Calculated properties

We ran DFT (LDA) on a neutral iridium-on-rhodium antisite defect (IrRh) in FeIrRhPd in P4mm (32 atoms/cell) and found that its density of states within about 0.4 eV of the Fermi energy is 1.237 states/eV per atom, its net spin magnetisation per cell is 0.077 μ_B and its maximum spin magnetic moment on a single atom is 2.617 μ_B.